Simulation summary

## Pb2Ru (space group I4/mcm, tetragonal)
r2SCAN+rVV10 results
average volume per atom: 21.4 Å³ per atom